Simulation summary

We ran r2SCAN on r2SCAN+rVV10 geometries on a freestanding ZnO thin film with (0001) orientation and 7 cation layers derived from the wurtzite structure (P63mc) (2×2 cell, with 2 × (OH⁻ added on the positive face and H⁺ added on the negative face), doped with 2 N for O and 1 O vacancy per 36 Å² cell, dopants in the outermost cation layer at the polarization's positive face) (remark: not checked against measurements) and found that its solution energy (taking up NH3 and giving off H2O) is 1.163 eV per N. We ran r2SCAN+rVV10 on rev-vdW-DF2 geometries on an ordered monolayer of the thiol C12H10S (R-SH → RS* + ½ H2, R = biphenyl-4-yl) on clean Al(111) (remark: not checked against measurements; a thicker slab binds a little more weakly; a small difference, which magnifies errors) and found that its reaction energy per added molecule (on going from 3.63 to 4.15 per nm², negative if favourable) is -0.9 eV and its reaction energy per added molecule (on going from 4.15 to 4.84 per nm², negative if favourable) is -1.3 eV. When the band of the antisymmetric Ge-H stretch of GeH2 bonded to Ge (one mode per cell) at the reacting site after the step Ge2H6(g) → Ge2H5* + H* (at neighbouring atoms of two dimers in one row (bare Si and bare Si)) on clean Si(001)-(2×1) surface (slab model with a cell area of 2.4 nm²) is calculated with rev-vdW-DF2 (remark: not checked against measurements; the product may have lower forms), the infrared intensity (per cell, field normal to the surface) is 0.8 km/mol. When an O atom (bonded to 4 In at 2.13 to 2.24 Å) in a-InGaO (In:Ga = 2:1) (undefected host, quenched structure no. 7) is calculated with HSE06 on r2SCAN geometries (remark: such values missed their lab check; a learned potential made the glass), the quadrupole coupling C_Q of ¹⁷O is -1.15 MHz. We ran r2SCAN+rVV10 on initially bare rutile SnO2(110), after replacing 2.3 O per nm² by S (1.29 nm² cell) (remark: sensitive to the slab's thickness) and found that its highest occupied level of the slab's upper half (relative to vacuum) is -7.17 eV and its lowest unoccupied level of the slab's upper half (relative to vacuum) is -6.45 eV. We ran PBEsol on HSE06 geometries on the yttrium-yttrium pair (Y(Ge)–Y(Ge)) in α-quartz GeO2 (charge -1, spin 1/2, about C1 symmetry, nucleus: Ge with 5 O at 1.78 to 1.93 Å, 1.81 Å from the atom with the most spin) (remark: this charge is never the stable one; the isotropic part lacks core polarization) and found that its isotropic ⁷³Ge hyperfine coupling a is 24.1 MHz and its axial ⁷³Ge hyperfine coupling b (A∥ = a + 2b) is 0.30 MHz. When a single Sn adatom on uncoated InAs(110) is calculated with transition-state theory on rev-vdW-DF2 with r2SCAN+rVV10's prefactor (remark: the same calculation in r2SCAN+rVV10 missed its lab check on barriers; the adatom is metastable, as it's lower once it enters or rearranges the surface), the rate per path of hopping in the easiest direction (25 °C) is 410000 s⁻¹, the rate per path of hopping in the easiest direction (100 °C) is 8.9e+06 s⁻¹, the rate per path of hopping in the easiest direction (250 °C) is 2.9e+08 s⁻¹ and the rate per path of hopping in the easiest direction (400 °C) is 2e+09 s⁻¹. We ran B3LYP-D4/C-PCM with no outer waters on [Ge(C4H4O5)(OH)3]- (solvent: water) (trigonal bipyramidal, singlet, ligand bound by 1 alcohol O and 1 carboxyl O, protonated at carboxyl O; ligand, in any protonation state: L-malate) and found that its bond length from Ge to the ligand's alcohol O is 1.840 Å, its bond length from Ge to the ligand's carboxyl O is 1.998 Å, its shortest bond length from Ge to hydroxide is 1.800 Å and its longest bond length from Ge to hydroxide is 1.842 Å. When the hydrogen interstitial in zircon-type ZrSiO4 (M_tot = 0 μ_B at q = +1, M_tot = 1 μ_B at q = 0) is calculated with r2SCAN meta-GGA (remark: one charge is never the lowest (negative U); from an extrapolated curve; such values missed their lab check), the relaxation energy (charge 0, from the geometry of charge +1) is 0.52 eV and the Huang Rhys factor (charge 0, from the geometry of charge +1) is 10. We ran r2SCAN + one-dimensional multiphonon theory with HSE06 coupling on germanium incorporated on the zinc sublattice in zinc-blende ZnS (M_tot = 1 μ_B at q = +1, M_tot = 0 μ_B at q = 0) (remark: from an extrapolated curve; other routes probably dominate; such values missed their lab check badly, and real capture can be far faster) and found that its direct multiphonon capture cross-section at 300 K (electron capture at charge +1) is 2.8e-17 cm². When an O atom (bonded to 4 In; 3.00 Å from the defect) at interstitial H (charge -1; as a hydroxyl; nearest metals In at 2.7 Å, In at 2.8 Å, Zn at 2.9 Å, In at 3.2 Å and In at 3.3 Å) in amorphous InGaZnO_x (In/Ga/Zn molar ratio 10/1/1) is calculated with HSE06 on r2SCAN geometries (remark: such values missed their lab check; a learned potential made the glass; it may ionize in a larger cell; metals trap two of the electrons, and in HSE06 such forms are almost never as stable as charge +1), the quadrupole coupling C_Q of ¹⁷O is 2.91 MHz. We ran LC-ωPBE-D3(BJ)/SMD//B3LYP-D4 on Ge–N bond cleavage in GeF3-NH2 (a cluster model of an oxidized germanium nitride surface) by HCl in aqueous solution (associative route in 1 M pre-associated etchant with 3 extra explicit solvent waters) (remark: this method missed its lab check; the change with temperature is unreliable) and found that its log10 of the Eyring rate per bond in s⁻¹ (80 °C, 1 mol/L of preassociated etchant) is -0.2. When Mo(CO)6 on free-standing single-layer h-BN (molecular adsorption, coverage 0.74 nm⁻²) is calculated with ωB97M-V//r2SCAN+rVV10 (remark: not checked against measurements), the adsorption energy (negative if bound) is -0.43 eV. When wurtzite AlN with In on 16.7% of the cation sites and La on 16.7% of the cation sites (stress-free, one quasi-random Al32In8La8N48 cell) is calculated with r2SCAN+rVV10, the mean Born effective charge of N (perpendicular to c) is -2.84 e and the mean Born effective charge of N (along c) is -2.96 e. When layered hexagonal (held flat) ZnO with Li on 16.7% of the cation sites and Al on 16.7% of the cation sites (stress-free, one quasi-random Zn32Li8Al8O48 cell) is calculated with HSE06 on r2SCAN+rVV10 geometries (remark: not checked against measurements), the energy relative to the wurtzite phase is 83.7 meV per formula unit. When polar orthorhombic (Pca21) ZrO2 with Mg on 6.25% of the cation sites and Mo on 6.25% of the cation sites (no applied stress, one quasirandom Zr28Mg2Mo2O64 supercell, single-domain homogeneous reversal by way of the T phase (P4_2/nmc)) is calculated with DFT-LDA (remark: the same calculation in r2SCAN+rVV10 missed its lab check; real films switch at far lower fields), the intrinsic coercive field from the path's steepest slope (forward) is 7.4 MV/cm and the intrinsic coercive field from the path's steepest slope (backward) is 8.5 MV/cm.